HSE predicts that Y3LuCu4C4 [I-42m] has a ΔHf of -0.23 eV atom⁻¹.
DFT-LDA predicts that Y2Sb [P4/nmm] (remark: doubtful: it includes the strain energy of another functional's geometry) has a ΔHf of -0.91 eV atom⁻¹.
MACE-MPA-0 (machine-learned potential) predicts that Sr8Bi3SbO2 [Amm2, orthorhombic] has a ΔHf of -1.54 eV atom⁻¹.
PET-MAD-S 1.6 (machine-learned potential) gives Rb2LiRhBr6 [P-3m1] a ΔHf of -1.52 eV atom⁻¹.
r²SCAN gives LaHfRh2 [P4/mmm, tetragonal] a ΔHf of -0.79 eV atom⁻¹.
LAK predicts that HfZrN2 [P-6m2, hexagonal] (remark: doubtful: it includes the strain energy of another functional's geometry) has a ΔHf of -1.79 eV atom⁻¹.
r2SCAN+SOC predicts that MoPt4 [I4/m] (remark: doubtful: it includes the strain energy of another functional's geometry) has a ΔHf of -0.26 eV atom⁻¹.
GGA-PBEsol gives ThCr2Si2-type SrCo2Si2 a ΔHf of -0.58 eV atom⁻¹.
HSE predicts that SrB2C2 [I4/mcm, tetragonal] has a ΔHf of -0.33 eV atom⁻¹.
GGA-PBEsol gives Pt5Ni4Cu [P4/mmm, tetragonal] a ΔHf of -0.09 eV atom⁻¹.
GGA-PBEsol gives Rh3Ga2Al2 [R-3m] a ΔHf of -0.78 eV atom⁻¹.
MACE-MPA-0 (machine-learned potential) predicts that a sheet of CuAs2Se [P3m1] (1 layer) (remark: doubtful: it includes the strain energy of another functional's geometry) has a ΔHf of 0.02 eV atom⁻¹.
PET-OMAD-S (machine-learned potential) predicts that Mg6Pd8SbAs [P2/m] has a ΔHf of -0.65 eV atom⁻¹.
GGA-PBEsol predicts that ZrSiO4 [I41/amd] has a ΔHf of -3.20 eV atom⁻¹. Measurements on it find a formation enthalpy of -2033.4 kJ/mol, or -3.5125 eV/atom (zircon, 298 K).
r²SCAN predicts that InGaSbBi [I212121] has a ΔHf of -0.13 eV atom⁻¹.
PET-MAD-S 1.6 (machine-learned potential) predicts that AcGaF6 [R-3m, rhombohedral] has a ΔHf of -3.76 eV atom⁻¹.